formula & symmetry & case & theory & remark & result \\
\hline
amorphous HfO$_2$ surface bearing 6.7 OH groups per nm² & - & reaction O-[C3H9Si]* + Hf(MeCp)2Me(OMe) → O-Hf(MeCp)2(OMe)* + [C3H9Si]Me (Hf(MeCp)2Me(OMe) = methoxo(methyl)bis(methylcyclopentadienyl)hafnium) at a full inhibitor layer of (dimethylamino)trimethylsilane (bound by SiMe3(NMe2) + H* → SiC3H9* + C2H7N; 2.5 per nm²), less one molecule per cell,, 1.19 nm² cell & optB88-vdW//r2SCAN+rVV10 & not checked against measurements; an unconfirmed saddle; one patch of a glass that a learned potential made & energy of the transition state with respect to the separated reactants 1.70 eV; ΔE‡ (from the adsorbed state) 3.12 eV \\
the gas-phase dissociative electron attachment e⁻ + CoCl → Co + Cl⁻ & - & - & CCSD(T)//ωB97X-D3(BJ) & not checked against measurements; spin-contaminated & thermochemical onset at 0 K 0.42 eV \\
gaseous SF6⁺ & - & doublet, in loosely held pieces, cation of: sulfur hexafluoride & ωB97X-D3(BJ) & - & Hirshfeld atomic charge of S 0.77 e; lowest F Hirshfeld atomic charge 0.00 e; most positive F net atomic charge by Hirshfeld partitioning 0.07 e; Hirshfeld ρ$_s$(S) 0.00; minimum Hirshfeld spin population on any F atom 0.00; maximum Hirshfeld spin population on a single F atom 1 \\
Ti$_3$B$_4$ & Immm & (010) top surface, current in that plane and perpendicular to [100], single crystal with fully diffuse surfaces & r2SCAN + a Boltzmann size-effect model & not checked against measurements; its bulk resistivity comes from a calculation that missed its lab check & resistivity at 295 K for a film thickness of 5 nm 35.4 μΩ-cm; resistivity at 295 K for a film thickness of 10 nm 28.1 μΩ-cm; resistivity at 295 K for a film thickness of 20 nm 23.9 μΩ-cm \\
amorphous oxide with a metal composition of In:Ga:Zn = 3:1:1 & - & In atom (bonded to 5 O at 2.06 to 2.20 Å), defect-free, quenched sample 3 & HSE06 on r2SCAN geometries & such values missed their lab check, which had only other elements; a learned potential made the glass & quadrupole coupling constant C_Q of ¹¹⁵In -209 MHz \\
a-InGaZnO$_4$ (low density, 5.24 g/cc) & - & O atom (bonded to 1 In, 1 Ga and 1 Zn; 3.54 Å from the defect) at interstitial H (charge +1; as a hydroxyl; nearest metals Zn at 2.5 Å, Zn at 2.6 Å, Zn at 2.6 Å, In at 2.7 Å and In at 3.2 Å) & LAK on r2SCAN geometries & such values missed their lab check; a learned potential made the glass; includes a lasting rearrangement of the glass & ¹⁷O quadrupolar coupling constant C_Q 3.79 MHz \\
SiCl$_3$ adsorbed on the hydroxylated α-Al$_2$O$_3$ (0001) surface (15.3 bridging OH nm⁻²) & - & coverage 0.73 per nm², intact & HSE06-D3//r2SCAN+rVV10 & not checked against measurements; a bond of the surface opens & adsorption energy (negative if bound) -1.16 eV \\
pseudomorphic Ti film on Re(0001) & - & - & GGA-PBEsol & the same calculation in r2SCAN+rVV10 missed its lab check on wetting & formation energy per atom of monolayer 1 relative to the unstrained bulk metal (negative = wetting) -0.34 eV; film growth energy per atom for monolayer 2, referenced to the relaxed bulk metal 0.10 eV; film growth energy per atom for monolayer 3, referenced to the relaxed bulk metal 0.11 eV; Δγ = (E$_{ML}$/sub − E$_{sub}$ − N E$_{bulk}$)/A -0.84 J/m2; adsorption energy per atom of the first monolayer, free-atom reference (positive = exothermic) 6.17 eV; energy of the substrate-capped first monolayer relative to the uncapped overlayer, per film atom 0.11 eV \\
isolated neutral O–Na atom pair & - & lowest electronic state found, relative to the separate atoms & scalar-relativistic ωB97M-V & not checked against measurements & potential energy of interaction with the atoms 0.07 Å apart 11405.8 eV; potential energy of interaction with the atoms 0.1 Å apart 6770.4 eV; potential energy of interaction with the atoms 0.125 Å apart 4748.4 eV; potential energy of interaction with the atoms 0.15 Å apart 3498.7 eV; potential energy of interaction with the atoms 0.2 Å apart 2115.5 eV; potential energy of interaction with the atoms 0.25 Å apart 1388.6 eV \\
wurtzite-type GaN with boron substituted on 4.17% of the cation sites & - & (0001) film at -3% biaxial strain, one quasi-random Ga46B2N48 cell & r2SCAN+rVV10 & - & mean atomic charge of Ga from Bader analysis 1.67 e; mean atomic charge of B from Bader analysis 2.24 e; mean atomic charge of N from Bader analysis -1.70 e \\
reaction H2O* + O* → 2 OH* on Si-terminated IrSi(011) (axes b < a < c) & - & - & optB88-vdW//rev-vdW-DF2 & not checked against measurements & ΔE of reaction with adsorbates at infinite separation -2.00 eV \\
substrate-free Hf$_{0.5}$Zr$_{0.5}$O$_2$ film 3 cation layers thick, cut parallel to the (100) plane of the tetragonal P42/nmc crystal & - & indexed on a 3.6 × 3.6 × 5.2 Å cell, Hf and Zr in alternate planes, bare & r2SCAN+rVV10 & not checked against measurements; the film left that phase as it relaxed, and what it became depends on the search & average bond distance in metal layer 1 counting from the face with the higher vacuum energy 2.077 angstrom; average bond distance in metal layer 2 counting from the face with the higher vacuum energy 2.107 angstrom; average bond distance in metal layer 3 counting from the face with the higher vacuum energy 2.078 angstrom \\